Calculated properties

rhombohedral TiTaCN (space group R3m, no. 160) / DFT-LDA / calculated band gap: 0.00 eV
rhombohedral Mg3ZnO4 (space group R-3m, no. 166), (11-20) surface plane, d_slab = 6.0 Å / PBE+D3(BJ) / calculated band gap: 1.46 eV
rhombohedral GaInAsBi (space group R3m, no. 160), (11-20) surface plane, d_slab = 8.9 Å / WC / calculated band gap: 0.49 eV
zinc blende GaN / DFT (PBE) / calculated band gap: 1.78 eV [experiment: band gap 3.3 eV (zincblende, 0 K, direct)]
L11 NiCu (space group R-3m, no. 166), (10-10) surface plane, d_slab = 4.3 Å / optB88-vdW / calculated band gap: 0.00 eV
tetragonal CdZn2S3 (space group I-4m2, no. 119), (100) surface plane, d_slab = 3.9 Å / HSE06@PBE / calculated band gap: 3.38 eV
rhombohedral SnGeSeTe (space group R3m, no. 160), (11-20) surface plane, d_slab = 4.2 Å / HSE06@PBE / calculated band gap: 1.24 eV
trigonal Al6As2PSb3 (space group P31m, no. 157) / SCAN / calculated band gap: 0.68 eV